| Formula | Space group | System | Theory | Result |
|---|---|---|---|---|
| LiGd3SiS7 | P63 | - | DFT-r2SCAN | effective density of valence states at 300 K 6.8e+19 per cm³; distance to the next valence band of its spin 0.00 eV; distance to the valence top of the other spin 0.02 eV |
| Ti₄FeCo₅ | P4/mmm | - | DFT-r2SCAN | mean Bader charge (Ti) 1.33 e; mean Bader charge (Fe) 0.20 e; mean Bader charge (Co) -1.10 e |
| RuIr₃O₈ | Immm | 99Ru Mössbauer resonance | DFT-r2SCAN | isomer shift against Ru metal (Ru) -0.29 mm/s; quadrupole coupling (Ru) 0.90 mm/s; field gradient Vzz (Ru) 11.6 ×10²¹ V/m²; field gradient's asymmetry (Ru) 0.90 |
| Li₂CdCrCl₆ | P1 | - | r2SCAN+U | hole mass (at 8° from [01−1]) 6.8 m_e; hole mass (at 11° from [1−10]) 49 m_e |
| LaFeHf₂N₄ | Cmcm | - | DFT-r2SCAN | volume 13 Å³ per atom |
| Rb₂LiGdCl₆ | Fm3̄m | - | r2SCAN+rVV10 | formation energy -2.5 eV per atom |
| LaFe₂Al₉ | P6/mmm | - | DFT-r2SCAN | elastic constant (C11) 157 GPa; elastic constant (C12) 70.9 GPa; elastic constant (C13) 55.6 GPa; elastic constant (C33) 156 GPa; elastic constant (C44) 80.1 GPa |
| SrReO₃ | C2/m | - | DFT-r2SCAN | nearest neighbours (Re–O) 1.84 Å; nearest neighbours (Sr–O) 2.58 Å |
| ZnGa2Al | P4/mmm | - | DFT-r2SCAN | permittivity at 633 nm (ε1) -60; permittivity at 633 nm (ε2) 27 |
| K₂NiI₄ | P1̄ | - | r2SCAN+U+rVV10 | sizes of spin moments (with spin-orbit coupling, Ni) 1.57 μB |
| K₂MgNp₂S₆ | C2/m | - | r2SCAN+rVV10 | volume 27 Å³ per atom |
| Mg₃RhPd₂Ga₃ | P6̄2m | - | DFT-r2SCAN | colour CIELAB (L*) 82; colour CIELAB (a*) 0.00; colour CIELAB (b*) 9; colour CIELAB (C*) 9 |